{"formula": "Mn4V5Ti", "sg": "P4/mmm", "case": "(101) slab, 11.2-Å-thick slab", "xc": "HSEsol", "remark": "doubtful: it includes the strain energy of another functional's geometry", "surface energy [J/m2]": 3.7}
{"formula": "Rb2NaAs", "sg": "P63/mmc", "case": "(10-10) surface, 9.3 Å film", "xc": "MACE-MPA-0 (machine-learned potential)", "surface energy [J/m2]": 0.3}